When the complex formed by a vacant Hf site and Si on the Hf site in zircon-type hafnium orthosilicate (in its lowest form at each charge) is calculated with r2SCAN meta-GGA (remark: the supercell may bias an open shell's anisotropy; not checked against measurements), the lowest principal elastic dipole moment at charge -1 and EF = Ev (positive sign: defect expands the lattice) is -0.4 eV, the intermediate principal value of the elastic dipole tensor (positive = expansive) for charge state -1, Fermi level at the VBM is 7.5 eV and the elastic dipole tensor, max. principal value (q = -1, EF at VBM, > 0 for expansion) is 20.2 eV.